DFT results

Task: estimate the DFT-PBEsol result for the (100) surface plane of Sc2In3GaN6 (C2/m) (9.6 Å film).
Answer: E_surf 1.8 J/m2